formula & space group & functional & Fermi-level DOS projected onto Mn 3d orbitals (per eV per Mn atom) & Fermi-level DOS projected onto Pt 5d orbitals (per eV per Pt atom) & Fermi-level DOS projected onto P 3p orbitals (per eV per P atom) \\
\hline
tetragonal Mn$_{2}$Pt$_{8}$P & P4/mmm, #123 & r²SCAN & 0.19 & 0.61 & 0.18 \\